First-principles data

## body-centered cubic lithium metal
PBEsol results
density of states within about 0.4 eV of the Fermi level: 0.491 states/eV per atom
shear modulus (Hill average): 4.15 GPa
Young's modulus (Hill average): 11.34 GPa
elastic constant C11: 14.80 GPa
elastic constant C12: 13.54 GPa
elastic constant C44: 11.02 GPa
expt.: shear modulus 4.2 GPa (β (bcc, A2)), Young's modulus 11.7 GPa (bcc), C11 13.5 GPa (bcc, 298 K), C12 11.3 GPa (single crystal, 298 K), C44 10.8 GPa (bcc, single crystal, 78 K, adiabatic)

## fcc Ca [Fm-3m]
r²SCAN results
density of states within about 0.4 eV of the Fermi level: 1.052 states/eV per atom

## B2 TlMg [Pm-3m, #221]
RPBE results
density of states within about 0.4 eV of the Fermi level: 0.426 states/eV per atom

## bcc vanadium
PBEsol results
density of states within about 0.4 eV of the Fermi level: 1.562 states/eV per atom

## AlB2-type yttrium diboride
PBEsol results
density of states within about 0.4 eV of the Fermi level: 0.340 states/eV per atom
shear modulus (Hill average): 160.0 GPa
Young's modulus (Hill average): 366.9 GPa
elastic constant C11: 379.9 GPa
elastic constant C12: 49.79 GPa
elastic constant C13: 86.64 GPa

## rock-salt scandium monosulfide [Fm-3m, #225]
WC results
density of states within about 0.4 eV of the Fermi level: 0.491 states/eV per atom

## ordered Mo<sub>0.5</sub>W<sub>0.5</sub>C [Pmm2, #25], superlattice period 1 + 1
LDA results
density of states within about 0.4 eV of the Fermi level: 0.192 states/eV per atom

## Ru<sub>2</sub>ScZr [P4/mmm, #123]
SCAN results
density of states within about 0.4 eV of the Fermi level: 0.441 states/eV per atom